Simulation summary

trigonal YLuN2 (yttrium lutetium nitride) (P-3m1, no. 164) (external pressure of 12 GPa) was studied in DFT (PBEsol) (remark: doubtful), where its imaginary part of the refractive index at 589 nm equals 1.160. Within r2SCAN+D3(BJ), hexagonal CsZnP (cesium zinc phosphide) (P-6m2, no. 187) is found to have a mean atomic volume of 27.7 Å^3/atom. InSb (P-6m2) was studied in HSE06 hybrid DFT, where its DOS within ~0.2 eV of EF equals 0.428 states/eV per atom and its ⟨vF⟩ equals 12.66 10⁵ m/s. trigonal PbGe3C2 (P3m1, no. 156) was studied in PET-OMat-S (machine-learned potential) (remark: without LO-TO splitting), where its highest-frequency Γ mode without LO–TO splitting equals 641 cm⁻¹.